Simulation summary

Formula & System & Theory & Remark & Result \\
\hline
amorphous Si3N4 with 4.3 NH2 and 4.3 NH per nm² & reaction [C5H7O2]* + Ru(cymene)(chd) → [C5H7O2]Ru(cymene)* + chd (Ru(cymene)(chd) = (1,3-cyclohexadiene)(p-cymene)ruthenium) at a full inhibitor layer of acetylacetone (enol) (bound by Hacac + NH2* → C5H7O2* + NH3; 3.4 per nm²), less one molecule per cell,, 1.16 nm² cell, gas at 10 Pa & transition-state theory on rev-vdW-DF2//r2SCAN+rVV10 & not checked against measurements; from a constrained structure, not a true saddle; its edge-sharing tetrahedra may be unusually reactive; one patch of a glass that a learned potential made; the products lie above the transition state; the slab has a lower form; with estimated vibrations & log10 of the reaction probability per collision (250 °C) -24.0 \\
bare Mo(110) & reaction GaMe3 → GaMe2* + Me* (GaMe3 = trimethylgallium), 1.12 nm² cell, gas at 10 Pa & transition-state theory on r2SCAN+rVV10 & this method missed its lab check on sticking probabilities; a lower, reacted state exists; an upper limit; no saddle was found & log10 of the reaction probability per collision (250 °C) 0.0 \\
gas-phase protolysis Ru(EtCp)2 + N2H4 → Ru(NH2NH)(EtCp) + EtCpH & EtCpH: 1-ethylcyclopentadiene & transition-state theory with Eckart tunneling on ωB97M-V//ωB97X-D3(BJ) & this method missed its lab check on rates; part of the path wasn't followed, so the barrier may be higher & log10 of the reaction probability per collision (100 °C, high-pressure limit) -34.2; log10 of the reaction probability per collision (200 °C, high-pressure limit) -28.2; log10 of the reaction probability per collision (300 °C, high-pressure limit) -24.3; log10 of the reaction probability per collision (400 °C, high-pressure limit) -21.5 \\
amorphous WO₃ slab with a surface OH density of 4.1 per nm², modeling the native oxide on tungsten & reaction O-H* + Ru(EtCp)2 → O-Ru(EtCp)* + EtCpH (Ru(EtCp)2 = bis(ethylcyclopentadienyl)ruthenium) at a full inhibitor layer of butylphosphonic acid (bound by BuPO3H2 + OH* → PC4H10O3* + H2O; 1.4 per nm²), 1.46 nm² supercell, gas pressure 10 Pa & transition-state theory on r2SCAN+rVV10 & not checked against measurements; an upper limit; from a constrained structure, not a true saddle; one patch of a glass that a learned potential made; with estimated vibrations & log10 of the reaction probability per collision (250 °C) -9.0 \\
protolytic elimination of HCl from MoCl₄ + HCOOH to form Mo(HCOO)Cl₃ in the gas phase & - & transition-state theory with Eckart tunneling on ωB97M-V//ωB97X-D3(BJ) & this method missed its lab check on rates & log10 of the reaction probability per collision (100 °C, high-pressure limit) -7.1; log10 of the reaction probability per collision (200 °C, high-pressure limit) -6.5; log10 of the reaction probability per collision (300 °C, high-pressure limit) -6.0; log10 of the reaction probability per collision (400 °C, high-pressure limit) -5.7 \\
clean tungsten (110) surface & reaction SiH3(NSi2H6) → SiH2(NSi2H6)* + H* at a full inhibitor layer of aniline (bound by aniline → C6H6N* + ½ H2; 2.0 per nm²), 1.48 nm² supercell, gas pressure 10 Pa & transition-state theory on rev-vdW-DF2//r2SCAN+rVV10 & not checked against measurements; from a constrained structure, not a true saddle; with estimated vibrations & log10 of the reaction probability per collision (250 °C) 0.0 \\
hydroxylated monoclinic ZrO2(-111), with 4.5 bridging OH per nm² & reaction [C4H9S]* + Ru(EtCp)2 → EtCp* + [C4H9S]Ru(EtCp) (Ru(EtCp)2 = bis(ethylcyclopentadienyl)ruthenium) at a full inhibitor layer of butanethiol (bound by BuSH + OH* → C4H9S* + H2O; 3.0 per nm²), 1.33 nm² cell, gas at 10 Pa & transition-state theory on optB88-vdW//r2SCAN+rVV10 & not checked against measurements; no saddle was found; the products lie above the transition state; with estimated vibrations & log10 of the reaction probability per collision (250 °C) -28.4 \\
oxo-transfer reaction RhCl(PF₃) + N₂O → RhOCl(PF₃) + N₂ in the gas phase & - & transition-state theory with Eckart tunneling on ωB97M-V//ωB97X-D3(BJ) & this method missed its lab check on rates & log10 of the reaction probability per collision (100 °C, high-pressure limit) -14.8; log10 of the reaction probability per collision (200 °C, high-pressure limit) -12.6; log10 of the reaction probability per collision (300 °C, high-pressure limit) -11.1; log10 of the reaction probability per collision (400 °C, high-pressure limit) -10.0 \\